Computed values

alpha-quartz SiO$_2$, hafnium–carbon complex (Hf$_\text{Si}$–C$_\text{Si}$), ground-state configuration in each charge state / DD-r2SCAN (remark: not checked against measurements) / Ω$_{rel}$ at q = 0 -3.6 Å3 / slope of the defect formation energy versus biaxial strain in the (001) plane (tensile positive) for charge state 0 9 meV/% / rate of change of the formation energy with uniaxial-stress tensile strain along [100], q = 0, lowest value over orientations -50 meV/% / highest slope of formation energy vs. tensile strain among defect orientations, uniaxial stress along [100], charge 0 85 meV/%
hydrogen-terminated Si(001)-2×1 surface, neutral Al atom on Si's site, lateral cell size 2.36 nm² / HSE06-D3(BJ)//r2SCAN+rVV10 (remark: r2SCAN+rVV10 missed its lab check; a state is metallic, and so sensitive to the k-mesh; its electronic state is in doubt) / segregation energy from the ninth atomic layer to the top atomic layer (negative if favourable) -0.06 eV / E$_{seg}$(9→3, between dimer rows), negative if favourable -0.21 eV / surface segregation energy from the 9th to the 3rd atomic layer (below a dimer row), negative if favored 0.20 eV / E$_{seg}$ from layer 9 to layer 4 between dimer rows, negative if favourable -0.09 eV / segregation energy L9 → L6, negative if segregation is favoured -0.02 eV / segregation energy from the ninth atomic layer to the top atomic layer, with that site's H gone to the gas as ½ H2 (negative if favourable) -0.44 eV
amorphous In-Ga-Zn-O (In:Ga:Zn = 1:3:2), Zn atom (bonded to 4 O; 3.78 Å from the defect) at an O vacancy holding one H (charge -1; as H on metal; the missing O was bonded to 2 In, 1 Ga and 1 Zn; nearest metals Ga at 2.1 Å, In at 2.2 Å, Zn at 2.2 Å, In at 2.4 Å and Zn at 3.2 Å) / r²SCAN (remark: not checked against measurements; a learned potential made the glass; it may ionize in a larger cell; metals trap two of the electrons, and in HSE06 such forms are almost never as stable as charge +1; without the cell's charged background, about 0.2 eV higher per unit of positive charge; with the core hole its sign may differ) / Zn 1s BE shift (initial state only) vs. mean Zn BE of the defect-free film -0.40 eV / initial-state contribution to the Zn 1s binding energy shift, referenced to the same atom with no defect present -0.02 eV
pseudomorphic Si$_{0.5}$Ge$_{0.5}$ layer on the Si(001) substrate, Ge atom (bonded to 3 Si at 2.40 to 2.55 Å; 2.1 Å from the defect's centre; 7.7 Å into the Si0.5Ge0.5 from the other interface) at a Si vacancy (charge 0; 7.7 Å into the Si0.5Ge0.5 from the interface) in a stack / HSE (remark: one small model of the interface) / ground-state intrinsic atomic orbital charge q$_{IAO}$ of Ge -0.10 e
4H-SiC, sulfur-for-silicon substitution (S$_\text{Si}$), 4H polytype, charge +2, C3v symmetry, local vibrational mode: the 3rd highest of 3, mostly of atoms other than the defect's S, in a phonon gap / RPBE at r2SCAN's lattice (remark: its lab check passed, but had no case like this) / vibrational frequency in the harmonic approximation 678 cm^-1
the transition state of the gas-phase abstraction Ir(Me-amd)(CO)2 + O → Ir(CH3NC(CH2)NCH3)(CO)2 + OH, triplet path; Me-amd: N,N'-dimethylacetamidinate / ωB97X-D3(BJ) / magnitude of ν$_{imag}$ 1942 cm^-1 / iridium–oxygen interatomic distance for the additional bond joining the reactants 2.23 Å / Mayer bond order for the additional inter-reactant Ir-O bond 0.54 / Hirshfeld fragment charge (first reactant) 0.30 e / spin density summed over the first reactant's atoms 1.15
As dangling bond (backed by one As, one Ga and one In) with added NH$_2$ near the interface of Al$_2$O$_3$ on As-terminated In$_{0.5}$Ga$_{0.5}$As(001), 1.3 Å from interface 2 on the In$_{0.5}$Ga$_{0.5}$As side, bottom As-terminated In$_{0.5}$Ga$_{0.5}$As(001) surface in contact with Al$_2$O$_3$ / HSE (remark: one site in one model; shallow levels aren't counted; a lower structure may be missing; the passivant also bonds to other atoms; its depth differs with its charge) / defect charge q stable over the whole In$_{0.5}$Ga$_{0.5}$As bandgap 0.00 e
β-Ga2O3 (space group C2/m), Au on Ga's site, charge -2, on the Ga site with 6 O at 1.94 to 2.07 Å, atom: Ga with 6 O at 1.87 to 2.06 Å, 3.1 Å from the defect / HSE06 ΔSCF on r2SCAN geometries (remark: such values missed their lab check, which had only other elements) / Ga 2p XPS chemical shift vs. the equivalent site in the defect-free crystal -0.96 eV / Ga 2p core-level binding energy shift relative to the average over Ga sites in the perfect crystal -1.01 eV
ordered inverse spinel Zn$_2$SnO$_4$ (space group P4$_1$22), palladium-for-tin substitution (Pd$_\text{Sn}$), at the chemical-potential limit giving the lowest formation energy, Δμ(Pd) = -0.08 eV, Δμ(Sn) = -3.41 eV (elemental references) / r2SCAN with HSE06 band edges (remark: not checked against measurements) / E$_f$(q = +2, E$_F$ = E$_{VBM}$) 0.34 eV / E$_f$(q = +1, E$_F$ = E$_{VBM}$) -0.34 eV / E$_f$(q = 0, E$_F$ = E$_{VBM}$) 0.54 eV / E$_f$(q = -1, E$_F$ = E$_{VBM}$) 3.64 eV / midgap formation energy 0.54 eV
monoclinic ZrO2 (space group P21/c), N on O's site next to N on O's site, charge +2, spin 1, on the O site with 3 Zr at a mean 2.09 Å and the O site with 3 Zr at a mean 2.09 Å, about C1 symmetry, nucleus: Zr with 6 O at 2.07 to 2.26 Å and 1 N at 2.28 Å, 2.28 Å from the atom with the most spin / DD-PBE0 on HSE06 geometries (remark: the ground state is unsure; the isotropic part lacks core polarization) / b(⁹¹Zr) (axial hf coupling, A∥ = a + 2b) -4.03 MHz
amorphous In-Ga-Zn oxide (In:Ga:Zn = 3:2:1), O atom (bonded to 2 In and 1 Ga; 3.01 Å from the defect) at an O vacancy (charge 0; the missing O was bonded to 1 In and 2 Ga; nearest metals Ga at 1.5 Å, Ga at 1.7 Å, In at 2.7 Å, Ga at 3.3 Å and Zn at 3.6 Å) / r²SCAN (remark: such values missed their lab check; a learned potential made the glass) / C_Q(¹⁷O) 4.53 MHz / quadrupole asymmetry parameter η 0.39
anatase TiO2 with 1 Pb for Ti and 2 F for O in 16 formula units, lowest arrangement found, stress-free, space group P-4m2, the ideal anatase cell's axes a ≤ b, single domain at 0 K and fixed strain / r2SCAN+rVV10 with PBEsol's Born charges and ε∞ (remark: this method missed its lab check) / ε$_r$ along b between E = −1 and +1 MV/cm 49.3 / field-induced polarization along b at 1 MV/cm 4.28 μC/cm² / energy storage density at 1 MV/cm along b 2.13 J/cm³
Ru(acac)2(CO) adsorbed on Al/Ru-terminated RuAl(110), acac: acetylacetonate / rev-vdW-DF2 / adsorbate net charge from Bader charge analysis -2.53 e / change in work function due to adsorption of one adsorbate per 1.77 nm² -0.66 eV / maximum harmonic vibrational wavenumber of the adsorbate 3039 cm^-1
zinc blende GaN with Li on 8.33% of the cation sites and Hf on 16.7% of the cation sites, stress-free, one quasi-random Ga36Hf8Li4N48 cell / HSE06 on r2SCAN+rVV10 geometries (remark: this method missed its lab check) / calculated band gap (counting any defect levels) 1.71 eV
Zr diffusion in bulk fcc Rh / RPBE (remark: the same calculation in r2SCAN missed its lab check) / diffusion activation energy Q, including any defect formation 3.23 eV
NH$_2$- and NH-covered beta-phase Si$_3$N$_4$(0001) (6.0 and 6.0 per nm², respectively), N atom (in BClH3N2; bonded to 2 H and N; donating an H bond to N) of the adsorbed product of the step N-BCl2* + N2H4 → N-BCl(NHNH2)* + HCl (earlier: BCl3 binds at N-H and loses Cl as HCl), at a coverage of 0.67/nm² / r2SCAN ΔSCF on r2SCAN+rVV10 geometries (remark: its lab check passed, but had no case like this; the product may have lower forms) / N 1s BE (vs. E$_{vac}$ of the adsorbate-free surface, one-point calibration to experiment) 403.51 eV / N 1s core-level shift with respect to the substrate line 3.09 eV / initial-state term of ΔE$_B$(N 1s) relative to the substrate line 1.72 eV / screening component of the substrate-referenced nitrogen 1s binding-energy shift 1.37 eV